{"formula": "Ca2SnO4", "sg": "Cmce", "xc": "r2SCAN", "density-of-states mass of conduction electrons [m₀]": 0.44, "electron effective density of states (Nc) at room temperature [per cm³]": 7.3e+18, "energy offset of the second conduction band from the first [eV]": 2.13, "valence-band hole effective mass [m₀]": 3.9, "DOS effective mass m*_DOS (holes) [m₀]": 12, "effective density of states for holes at room temperature [per cm³]": 1e+21}